{"compound": "monoclinic Mg4In3Ga2", "space_group": "No. 12", "system": "neutral Mg-on-In antisite defect (next to 4 In and 8 Mg), 36-atom cell, from the pure elements", "method": "DFT-HSE06", "remark": "doubtful: it includes the strain energy of another functional's geometry", "defect formation enthalpy ΔH_f [eV]": 0.15}
{"compound": "trigonal ZrMo3S5Te3", "space_group": "No. 156", "system": "neutral native S interstitial, 36-atom cell, from the pure elements", "method": "HSE06+D3(BJ)", "remark": "doubtful: it includes the strain energy of another functional's geometry", "defect formation enthalpy ΔH_f [eV]": -0.51}
{"compound": "tetragonal Cd2HgSTe2", "space_group": "No. 119", "system": "neutral Te-on-Cd antisite defect, 30-atom cell, from the pure elements", "method": "SevenNet-l3i5 (machine-learned potential)", "defect formation enthalpy ΔH_f [eV]": 1.55}
{"compound": "monoclinic ordered MoSe1.25Te0.75", "space_group": "No. 6", "system": "neutral vacancy on the Te sublattice (site 2 of 3), 24-atom cell, from the pure elements", "method": "rVV10", "defect formation enthalpy ΔH_f [eV]": 2.27}
{"compound": "trigonal Ga3NPAs", "space_group": "No. 156", "system": "neutral native As interstitial, 36-atom cell, from the pure elements", "method": "DFT-r2SCAN", "remark": "doubtful: the cells may differ in a second way, such as a distortion that only some of them made, so their differences needn't come from the stated change", "defect formation enthalpy ΔH_f [eV]": -0.10}
{"compound": "tetragonal NbWMo6", "space_group": "No. 123", "system": "neutral Nb-on-W antisite defect, 32-atom cell, from the pure elements", "method": "OFR2", "remark": "doubtful: it includes the strain energy of another functional's geometry", "defect formation enthalpy ΔH_f [eV]": -0.39}
{"compound": "tetragonal CdSb2", "space_group": "No. 98", "system": "neutral native Cd interstitial, 24-atom cell, Cd-rich", "method": "PET-MAD-S 1.6 (machine-learned potential)", "defect formation enthalpy ΔH_f [eV]": 0.46}
{"compound": "tetragonal Y2MnPt3Al4", "space_group": "No. 115", "system": "neutral Mn-on-Pt antisite defect (4-fold site), 30-atom cell, from the pure elements", "method": "DFT-PBEsol", "remark": "doubtful: it relaxed to a cell whose proportions differ from the given one's by over 8%", "defect formation enthalpy ΔH_f [eV]": 2.57}
{"compound": "GaBPAs", "space_group": "R3m", "system": "neutral P vacancy, under -1.2% of biaxial strain in the (0001) plane (on the ordered crystal's own axes), 28-atom cell, from the pure elements", "method": "DFT-r2SCAN", "remark": "doubtful: it includes the strain energy of another functional's geometry", "defect formation enthalpy ΔH_f [eV]": 1.62}
{"compound": "tetragonal Ba2MgAl7", "space_group": "No. 115", "system": "neutral vacancy on the Ba sublattice, 30-atom cell, from the pure elements", "method": "DFT-r2SCAN", "defect formation enthalpy ΔH_f [eV]": 3.43}
{"compound": "InGa2P2As", "space_group": "P3m1", "system": "neutral Ga vacancy (site 3 of 4), 36-atom cell, from the pure elements", "method": "r2SCAN+SOC", "remark": "doubtful", "defect formation enthalpy ΔH_f [eV]": 3.86}
{"compound": "ZrPtNi4", "space_group": "F-43m", "system": "neutral Ni vacancy, 24-atom cell, from the pure elements", "method": "MACE-MPA-0 (machine-learned potential)", "defect formation enthalpy ΔH_f [eV]": 1.35}